First-principles data

Compound  Symmetry  Case  Method  Result
PaTcGe (protactinium technetium germanide)  P4/nmm  -  r2SCAN meta-GGA  root mean square Fermi velocity 2.64 10⁵ m/s
Cu$_3$Si$_2$ (copper silicide)  R$\bar{3}$c  -  r2SCAN meta-GGA  formation energy 0.19 eV/atom
Po$_2$Te  P$\bar{3}$m1  -  phonons alone in PBEsol, at 300 K, with spin-orbit coupling  resistivity due to phonon scattering at room temperature, calculated with spin-orbit interaction 27.93 μΩ cm; conduction-electron mean free path at room temperature with spin-orbit effects included 5.0 nm
HgSb (mercury antimonide)  Pbca  -  r²SCAN+rVV10  mass per unit volume 9.14 g/cm^3; cohesive energy E$_c$ 1.71 eV/atom; DOS at the Fermi level 0.051 per eV per atom
AlB2N3  Imm2  temperature: 300  r2SCAN meta-GGA  phonon thermal conductivity along the c axis at room temperature from r2SCAN Boltzmann transport calculations 133.79 W/(m K)
C40 NbSi$_2$  -  (11$\bar{2}$1) face  r2SCAN meta-GGA  surface energy γ 2.04 J/m2
V$_{13}$O$_{16}$ (vanadium oxide)  I$\bar{4}$3m  -  r2SCAN meta-GGA  maximum on-site magnetic moment 1.81 Bohr magnetons; magnetization 0.00 T; absolute value of the spin polarization at E$_F$ 0.00 %; E(lowest non-FM order) − E(FM) -222.2 meV per magnetic atom
Hf-W-Os compound Hf$_2$WOs  Fm$\bar{3}$m  -  r2SCAN meta-GGA  charge-current spin polarization P$_j$ (majority spin positive) 0.00 %; min. plasma freq. over all directions 6.98 eV; max. eigenvalue of the ω$_p$ tensor 6.98 eV; resistivity scaling figure of merit ρ$_0$ × λ 6.8 10⁻¹⁶ Ω m²; ρλ along the best axis 6.8 10⁻¹⁶ Ω m²; ρλ figure of merit along the least favorable axis 6.8 10⁻¹⁶ Ω m²
ZrNi2Al4Si  I4/mmm  -  r²SCAN+rVV10  average volume per atom 14.1 A^3/atom
Li$_3$Nb$_3$MoRu$_4$Ge$_4$  R3m  no spin  HSE06 hybrid DFT  average volume per atom 14.4 A^3/atom
ilmenite-type MgSnO3  R-3  (10-17) surface  r2SCAN meta-GGA  surface energy γ 1.22 J/m2
half-Heusler LiInSi  -  -  Meep, on r²SCAN with the gap of HSE06  polarization contrast ratio of the wire grid at a wavelength of 365 nm 51.3 dB; WGP transmittance T at λ = 365 nm 55 %
Ti$_3$GaC$_2$ (titanium gallium carbide)  P6$_3$/mmc  -  r2SCAN meta-GGA  average volume per atom 12.5 A^3/atom
Cs$_3$In$_5$F$_{12}$ (cesium indium fluoride)  Im$\bar{3}$m  -  r²SCAN+rVV10  plasma frequency ω$_p$ along a 2.54 eV; plasma frequency along the b axis 2.54 eV; intraband plasma frequency for c-axis polarisation 2.54 eV; max. eigenvalue of the ω$_p$ tensor 2.54 eV
MnAlBO4  Pnma  -  r²SCAN+U  mass per unit volume 4.00 g/cm^3; energy relative to competing phases 0 meV/atom
Tl$_2$ReO$_3$F$_3$  P3m1  -  HSE06 hybrid DFT  calculated smallest direct band-gap energy E$_g$,dir 4.11 eV; calculated E$_{gap}$ with SO coupling 3.66 eV